Si–O bond breaking by H2O in the presence of assisting H₃PO₄ in aqueous solution for Si(CF₃)(OH)₂–OSiH₃, a cluster model of a low-k film or silane monolayer, microsolvated by 3 extra waters, 1 mol/L etchant, associative route by LC-ωPBE-D3(BJ)/SMD//B3LYP-D4 (remark: this method missed its lab check) -> relative Gibbs energy of intermediate 3 (adduct, 25 °C, separated reactants = 0) 49.0 kJ/mol, relative Gibbs energy of TS4 (Si-O bond breaking, 25 °C, separated reactants set to zero) 52.3 kJ/mol, ΔGPC relative to isolated reactants (T = 25 °C) 29.7 kJ/mol
amorphous In-Ga-O with In:Ga = 1:2, 13 O atoms (those within 4 Å of the defect) at an O vacancy (charge +2; the missing O was bonded to 2 In and 1 Ga; nearest metals Ga at 2.2 Å, In at 2.5 Å, Ga at 2.5 Å, In at 2.9 Å and In at 3.5 Å) by r2SCAN meta-GGA (remark: not checked against measurements; a learned potential made the glass; without the cell's charged background, about 0.2 eV higher per unit of positive charge) -> mean O 1s binding energy shift in the initial-state approximation, relative to the same atoms without the defect 0.13 eV
third transition state in the aqueous cleavage of the Si-As bond of SiF3-AsH2 (a cluster model of arsenic-doped silicon) by HF2⁻, 3 further explicit waters, etchant at 1 mol/L, associative path; at this point: Si-As breaks and 2 H transfers by B3LYP-D4/C-PCM -> Si(central)–As(leaving) bond length 2.519 Å, imaginary frequency (absolute value) 950 cm-1
m-phase Hf₀.₅Zr₀.₅O₂ (P21/c) containing zinc at 3.12% and tungsten at 3.12% of all cations, fully relaxed Hf₁₅Zr₁₅ZnWO₆₄ supercell, one special quasi-random structure by HSE06 on r2SCAN+rVV10 geometries (remark: not checked against measurements) -> E_HOMO − E_HOMO(polar Pca2_1 phase), anion-aligned 0.01 eV, ΔEC relative to the polar Pca21 phase (aligned at the anions) -0.13 eV
the gas-phase protolysis GeCl4 + CH3SH → GeCl3SCH3 + HCl by transition-state theory with Eckart tunneling on PBE0-D3(BJ)//ωB97X-D3(BJ) (remark: the same calculation in ωB97M-V missed its lab check on rates) -> log10 k at 100 °C (high-pressure limit, k in cm³ molecule⁻¹ s⁻¹) -25.1, log10 k at 200 °C (high-pressure limit, k in cm³ molecule⁻¹ s⁻¹) -22.8, log10 k at 300 °C (high-pressure limit, k in cm³ molecule⁻¹ s⁻¹) -21.2, log10 k at 400 °C (high-pressure limit, k in cm³ molecule⁻¹ s⁻¹) -20.1
hydroxylated hexagonal La2O3(0001), with 10.0 OH per nm², C atom (in C7H11NZr; bonded to H, 2 C and Zr; one of 5 alike) of the adsorbed product of the step O-H* + O-Zr(C5H5)(NMe2)2* → (O)2Zr(C5H5)(NMe2)* + HNMe2 (earlier: ZrCp(NMe2)3 binds at O-H and loses NMe2 as HNMe2), coverage 0.83 per nm² by r2SCAN ΔSCF on r2SCAN+rVV10 geometries (remark: its lab check passed, but had no case like this; one of several forms of this termination; the surface is metastable, as it has a lower form; the product may have lower forms; a little less sure, as it converged slowly) -> EB(C 1s) (adsorbate-free surface E_vac = 0, calibrated to one experimental line) 288.17 eV
O vacancy near the amorphous Al₂O₃/amorphous SiO₂ interface, 6.1 Å into the amorphous SiO2 from interface 1, total charge 0, reaction: among the atoms of Si-Si + a free H atom, a step that forms Si-H by RPBE + transition-state theory with a kT/h prefactor (remark: one path at one site in one model; a more direct path may be much lower; may include a change elsewhere in the stack; not checked against measurements) -> log10(k_reverse [s⁻¹]) at 125 °C, incl. ZPE -25.0, log10(k_reverse [s⁻¹]) at 400 °C, incl. ZPE -9.3
rearranged form of amorphous HfO2 with F, then modified (O replaced by 2 F: 3.3 per nm²), recoil ejection of HfF from the surface, E_recoil = 15.31 eV applied to HfF as a whole along the outward surface normal, 1 Hf-O and 5 Hf-F surface bonds, Hf 2.21 Å below the topmost atom, 1.19 nm² cell, 0 K, single trajectory, desorbing fragment = kicked atoms and any ligands dragged along, minus those lost by r2SCAN molecular dynamics (remark: may be off, as the trajectory didn't conserve energy well; a learned potential made the glass) -> decelerating force on the departing fragment at 14.71 fs 4.85 eV/Å, decelerating force on the departing fragment at 27.47 fs 6.20 eV/Å, decelerating force on the departing fragment at 46.53 fs 6.17 eV/Å, decelerating force on the departing fragment at 65.2 fs 1.69 eV/Å, decelerating force on the departing fragment at 88.45 fs 3.96 eV/Å, decelerating force on the departing fragment at 114.45 fs -0.85 eV/Å
gaseous Ta(NtBu)(NEt2)2, name: (tert-butylimido)bis(diethylamido)tantalum by G0W0@ωB97X-D3(BJ)//ωB97X-D3(BJ) (remark: not checked against measurements) -> binding energy of occupied level 19, counted from the highest, with levels of like energy grouped 14.8 eV, binding energy of occupied level 20, counted from the highest, with levels of like energy grouped 15.6 eV, binding energy of occupied level 21, counted from the highest, with levels of like energy grouped 16.0 eV, binding energy of occupied level 22, counted from the highest, with levels of like energy grouped 16.5 eV, binding energy of occupied level 23, counted from the highest, with levels of like energy grouped 17.0 eV, binding energy of occupied level 24, counted from the highest, with levels of like energy grouped 18.9 eV
isolated Ir adatom on single-layer MoSe₂ by HSE06//r2SCAN+rVV10 (remark: the same calculation in r2SCAN+rVV10 missed its lab check on barriers) -> ΔE_hop, easy direction 1.088 eV
alpha-quartz SiO₂ (P3₂21), defect pair of substitutional gallium on the silicon site and substitutional zirconium on the silicon site (GaSi–ZrSi), net spin moment: 1 μB for charge 0, 0 μB for charge -1 by HISS + one-dimensional multiphonon theory with HSE06 coupling (remark: the pair isn't bound at some charges; from an extrapolated curve; near or past the s-wave limit, so it only shows fast capture; depends on where the coupling is taken; such values missed their lab check badly, and real capture can be far faster) -> σp (direct multiphonon, 300 K, q = -1) 2.2e-14 cm²
amorphous In-Zn-O with In:Zn = 1:3, O atom (bonded to 2 In and 2 Zn; 3.72 Å from the defect) at interstitial H (charge -1; as H on metal; nearest metals Zn at 1.6 Å, Zn at 1.7 Å, Zn at 2.0 Å, Zn at 2.6 Å and Zn at 3.4 Å) by r2SCAN meta-GGA (remark: such values missed their lab check; a learned potential made the glass; usually not the lowest form at this charge; the sign means little, as η is near 1) -> nuclear quadrupole coupling constant C_Q of ¹⁷O -2.53 MHz, asymmetry parameter η of the electric field gradient tensor 0.96
thermal ALD of TiSi2 on Si-terminated C49-TiSi2(021) (axes a < c < b) from Ti(CH3)2Cp2, then SiH4, doses: 10 Pa for 2 s then 100 Pa for 10 s, with 5 s purges by a mean-field microkinetic model on optB88-vdW//rev-vdW-DF2 (worse than guessing on published processes) (remark: this model missed its lab check; the model has no sink for the precursor's carbon, so any that stays limits growth; no growth of TiSi2, with solid SiC favoured; that may be false, as this functional puts deposition too far uphill) -> net Si loading per cycle at T = 100 °C 0.00 atoms/nm², net Ti loading per cycle at T = 100 °C 0.00 atoms/nm², net Si loading per cycle at T = 200 °C 0.00 atoms/nm², net Ti loading per cycle at T = 200 °C 0.00 atoms/nm², net Si loading per cycle at T = 300 °C 0.00 atoms/nm², net Ti loading per cycle at T = 300 °C 0.00 atoms/nm²
formation of NH₂* and H* from NH₃* on the Al/Co-terminated CoAl(110) slab with Al(CH₃) preadsorbed at a surface density of 6.6 nm⁻², surface cell area 0.91 nm² by RPBE//rev-vdW-DF2 (remark: the layer rearranges into a higher form than its reference, and a lower one may exist) -> reverse barrier referenced to the products adsorbed separately 1.11 eV, TS energy vs. gas-phase reactant 1.69 eV, TS energy shift, covered minus clean surface, gas-referenced 1.11 eV
β-ZrF₄(100) with one extra ZrF₄ unit, reaction Zr* + F* + HCOOH(g) → Zr(HCOO)* + HF(g) at the added Zr atom (originally bonded to 6 F), 1.54 nm² surface cell by rev-vdW-DF2//r2SCAN+rVV10 (remark: not checked against measurements) -> ΔE_uptake of the ligand -0.25 eV
bare AlN(10-10), surface N atom (bonded to 2 Al, and to Ti of the adsorbate; 0.3 Å above the adsorbate-free surface's top heavy atom) beside the adsorbed product of the step TiCl4 → TiCl3* + Cl*, coverage 1.08 per nm² by r2SCAN+rVV10 (remark: the product may have lower forms) -> length of the shortest nitrogen–aluminum bond 1.90 Å, maximum bond distance r_max(N–Al) 1.95 Å, N–Ti bond length to the adsorbate 1.78 Å